Computed values

Crystal	Space group	Case	Functional	Remark	Result
Ca/Si co-substituted wurtzite AlN with cation-site fractions of 25% Ca and 25% Si	-	unstressed, disorder represented by a single Al₂₄Ca₁₂Si₁₂N₄₈ quasirandom cell	DFT-LDA	the same calculation in r2SCAN+rVV10 missed its lab check	ion-clamped dielectric constant perpendicular to c 4.97; out-of-plane optical dielectric constant (parallel to c) 5.03
a-InGaZnO₄ at a low density of 5.24 g/cm³	-	Ga atom (bonded to 4 O at 1.80 to 1.90 Å) (the lower in coupling of 2 such), quenched, defect-free, sample ID 5	r2SCAN meta-GGA	such values missed their lab check; a learned potential made the glass	C_Q(⁷¹Ga) -13.5 MHz; asymmetry parameter η of the electric field gradient tensor 0.68
CrB-type VB	Cmcm	-	r2SCAN + Boltzmann transport	this method missed its lab check	electron-phonon resistivity at 373 K along [100] 18.6 micro-ohm cm; b-axis phonon-limited resistivity at 373 K 12.3 micro-ohm cm; phonon-limited electrical resistivity along c at 373 K 12.4 micro-ohm cm; phonon-limited electrical resistivity at 373 K, averaged over directions 13.9 micro-ohm cm
SiCl₂N(CH₃)₂* dissociation to SiClN(CH₃)₂* + Cl* over Si-terminated TiSi(210) (lattice constants b < c < a)	-	-	optB88-vdW//rev-vdW-DF2	the same calculation in rev-vdW-DF2 missed its lab check	barrier height from the adsorbed reactant to the transition state 0.02 eV
N adatom on a bare Al(111) slab	-	surface concentration 0.91E14 cm-2	RPBE	-	shortest N(adsorbate)-Al(surface) bond length 1.86 Å
aqueous cleavage of the Si-O bond of Si(OH)-O at a bridgehead of the cage Si(OSiH2O)3SiH (a cluster model of SiO2) by HF with H3O⁺	-	associative mechanism, not the lowest pathway located, 3 additional explicit waters, preformed etchant complex at 1 mol/L	r2SCAN-D4/SMD//B3LYP-D4	this method missed its lab check	Gibbs free energy of activation ΔG‡ at 25 °C for the greatest climb from the reactants or any previously reached minimum 74.8 kJ/mol
bare Mo(110) surface	-	hexafluoroacetylacetone (enol) adsorbed, cell footprint 1.12 nm²	r2SCAN+rVV10	-	change in surface dipole moment per simulation cell upon adsorption (positive when its positive end faces outward) 0.05 e Å; adsorption-induced work function change -0.12 eV; ΔE_ZPE of adsorption -0.05 eV; ΔS_ads (harmonic, 250 °C, 1 bar) -220 J/(mol K)
a-Y₂O₃/a-SiO₂ stack	-	O atom (bonded to 1 Si at 1.62 Å and 2 Y at 2.24 to 2.64 Å; 1.0 Å into the amorphous Y2O3 from the interface) in a stack	r2SCAN ΔSCF on HSE06 geometries	atoms' shifts narrowly missed their lab check; one small model of the interface	O 1s binding energy shift relative to the average inside the amorphous Y₂O₃ 1.04 eV
tungsten carbide	No. 187	sodium substituting for tungsten (Na(W)), chemical-potential range limited by precipitation of the pure elements or by vacancies forming spontaneously, without other compounds as competing phases	PBEsol on r2SCAN geometries	not checked against measurements; may not be converged with the cell's size	solution energy of Na under W-rich conditions, relative to bulk Na 6.70 eV; solution energy of Na under C-rich conditions, relative to bulk Na 6.21 eV
gas-phase reaction [ZnCl(NH2)]2 → 2 ZnCl(NH2)	-	-	a collision-limit estimate on CCSD(T)//PBE0-D3(BJ)	not checked against measurements	upper limit of log10 k∞ (k∞ in s⁻¹) at 200 °C -0.1; upper limit of log10 k∞ (k∞ in s⁻¹) at 300 °C 3.3; upper limit of log10 k∞ (k∞ in s⁻¹) at 400 °C 5.7
a-SiO₂ with 4.1 F/nm²	-	reaction MoCl5 → MoCl4* + Cl*, 1.45 nm² supercell, gas pressure 10 Pa	transition-state theory on rev-vdW-DF2//r2SCAN+rVV10	this method missed its lab check on sticking probabilities; one patch of a glass that a learned potential made; the slab has a lower form; with estimated vibrations	log10(r_net / s⁻¹) per site at 150 °C, competing reactions neglected -26.9; log10(r_net / s⁻¹) per site at 250 °C, competing reactions neglected -22.0; log10(r_net / s⁻¹) per site at 350 °C, competing reactions neglected -18.7; log10(r_net / s⁻¹) per site at 450 °C, competing reactions neglected -16.3
β-gallium(III) oxide	No. 12	oxygen–oxygen complex (Oᵢ–Oᵢ), charge -1, spin 1/2, about Ci symmetry, nucleus: Ga with 5 O at 1.84 to 1.98 Å, 1.97 Å from the atom with the most spin, mean of 2 alike	r2SCAN on HSE06 geometries	this charge is never the stable one; the isotropic part lacks core polarization; in a test radical the isotropic part was over 25% off the all-electron value	Fermi contact term for ⁶⁹Ga -41.3 MHz; axial hyperfine coupling constant b of ⁶⁹Ga (with A∥ = a + 2b) -0.80 MHz